Computed values

compound; space group; system; method; remark; result
intermetallic WIr; -; (110) film, thickness ≈ 8 Å, indexed as {100} in the underlying cubic cell, Co substituted for the outermost Ir; LDA; -; "near-Fermi-level density of states (DOS, window half-width ≈ 0.2 eV) 1.196 states/eV per atom; maximum local spin moment 0.006 μB"
BaMgO2; P3121; -; rigid-ion Morse (force field); -; volume 17.4 Å3/atom
Sr2Ag2ZrSe2S3; C2/m, no. 12; -; HSE06; -; volume 23.8 Å3/atom
intermetallic Zr2NbPt9; P4/mmm, no. 123; V_Pt^0 (site 3 of 4), periodic cell with 24 atoms; HSE03; doubtful: the average over energy may be far from the value at the Fermi level itself, and can even change the other way; near-Fermi-level density of states (DOS, window half-width ≈ 0.4 eV) 0.461 states/eV per atom